Crystal & Symmetry & Case & Method & Remark & Result & experiment \\
\hline
trigonal PtNiSi & P3m1 & (11-20) facet, film thickness 5.8 Å & RPBE & - & density of states within about 0.2 eV of the Fermi level 0.653 states/eV per atom & - \\
orthorhombic In2NP & Pmc21 & (110) facet, film thickness 16.6 Å & GGA-PBEsol & - & surface energy 0.7 J/m² & - \\
cubic ordered Cd0.75Hg0.25Te & P-43m & - & DFT-LDA & doubtful: it includes the strain energy of another functional's geometry & energy of mixing from CdTe and HgTe in the F-43m structure 3.137 meV/atom & - \\
rhombohedral ordered GaAs0.5Sb0.5 & R3m & (11-20) facet, film thickness 4.2 Å & GGA-PBEsol & - & electron affinity 3.8 eV & - \\
monoclinic In5GaAsSb5 & Cm & - & PET-OMat-S (machine-learned potential) & - & volume 34 Å³ per atom & - \\
tetragonal ordered InAs0.8Sb0.2 & I-4m2 & (100) facet, film thickness 6.6 Å & GGA-PBEsol & - & calculated band gap 0.2 eV & - \\
monoclinic Se2SiO6 & P21/c & - & HSE & - & calculated smallest direct gap 5.941 eV & - \\
tetragonal Fe2PtPd & I4/mmm & (100) facet, film thickness 3.8 Å & GGA-PBEsol & - & work function 4.8 eV & - \\
tetragonal ordered W0.5Mo0.5Ge0.5Si1.5 & P4mm & - & PBE+rVV10L & - & density of states within about 0.4 eV of the Fermi level 0.154 states/eV per atom & - \\
monoclinic MoTa2VO8 & Cm & - & SevenNet-0 (machine-learned potential) & doubtful: the cell and its end members may not have kept one structure & energy of mixing from MoV3O8 and MoTa3O8 in the Cm structure -112.9 meV/atom & - \\
bct Sn & I4/mmm & (001) surface, 10.5 Å film & PBE+SOC & - & work function 3.8 eV & Sn (phase not stated): work function = 4.42 eV (polycrystal, not well substantiated, contact potential difference) \\
tetragonal Sr2ZrSnO6 & P4/mmm & - & rigid-ion Morse (force field) & - & volume 14 Å³ per atom & - \\
orthorhombic Ge2PBr & Pmn21 & two-dimensional structure, 2-layer & rSCAN & - & electron affinity 4.4 eV & - \\
monoclinic ordered W0.5Mo1.5PtAg & Pm & - & r²SCAN & - & density of states within about 0.4 eV of the Fermi level 0.766 states/eV per atom & - \\
w-aluminum nitride & - & (11-20) facet, film thickness 4.7 Å & HSE06@PBE & - & calculated band gap 3.3 eV & bulk AlN (adamantine, P63mc): band gap = 6.2 eV (300 K) \\
rhombohedral Mg2AsI & R3m & (11-20) facet, film thickness 8.8 Å & LAK & doubtful: it includes the strain energy of another functional's geometry & surface energy 0.4 J/m² & - \\
monoclinic AlBN2 & Cm & (010) facet, film thickness 8.2 Å & GGA-PBEsol & - & electron affinity 2.7 eV & - \\
Ga2Te5 & I4/m & neutral Te vacancy (3-fold site), 28-atom cell, Te-rich & PBEsol+D3 & doubtful: it includes the strain energy of another functional's geometry & defect formation energy 2.4 eV & - \\
wurtzite indium antimonide & - & (10-10) facet, film thickness 15.7 Å & DFT-LDA & - & electron affinity 4.3 eV & InSb (zincblende, F-43m): electron affinity = 4.69 eV (300 K) \\
GeSnO4 & Cmmm & (010) surface, 9.8 Å film & HSE06@PBE & - & calculated smallest direct gap 2.502 eV & - \\
GeSiO4 & Pc & - & PBE+D3 & - & volume 14 Å³ per atom & - \\
IrAsI & - & sheet & GGA-PBEsol & doubtful & work function 4.7 eV & - \\
marcasite-type ruthenium diantimonide & Pnnm & (100) facet, film thickness 12.0 Å & PET-OMAD-S (machine-learned potential) & - & surface energy 1.7 J/m² & - \\
BeCo2O3 & Imm2 & neutral Be vacancy, 30-atom cell & GGA-PBE & - & net spin moment of the cell 0.000 μB; largest spin moment on one atom 2.266 μB & - \\
monoclinic ordered Ga0.5Al0.5Sb & Cm & neutral native Sb interstitial (Sb(i)), 36-site supercell, all Δμ = 0 relative to the elemental phases & PET-MAD-S 1.6 (machine-learned potential) & - & defect formation energy 2.9 eV & - \\
GaBP2 & P-4m2 & Sn substituting for Ga, 1 in 8 & rSCAN & doubtful: it includes the strain energy of another functional's geometry & substitution energy 2.4 eV & - \\
ordered GeTe0.75S0.25Se & - & two-dimensional structure & r²SCAN & doubtful: the cell and its end members may not have kept one structure & energy of mixing from GeSSe and GeTeSe as such sheets 11.31 meV/atom & - \\
tetragonal PdAu3 & I4/mmm & (100) facet, film thickness 8.1 Å & WC & - & work function 5.2 eV & - \\
Hf3Se5S & - & two-dimensional structure & GGA-PBEsol & - & electron affinity 5.1 eV & - \\
hexagonal Ta2Hf2CN3 & P-6m2 & Zr-for-Hf substitution (Zr(Hf)), 1-in-8 replacement & r²SCAN & - & lattice constant a 3.144 Å; lattice constant c 10.69 Å; mean distance from the doped site to its 6 nearest neighbours 2.294 Å; change in volume per atom 0.279 % & - \\
rhombohedral ordered In0.4Al0.6P0.6As0.4 & R3m & (11-20) facet, film thickness 6.1 Å & GGA-PBEsol & - & surface energy 0.8 J/m² & - \\
BiSbSe3 & - & two-dimensional structure & r²SCAN & doubtful & ionization potential 5.9 eV & - \\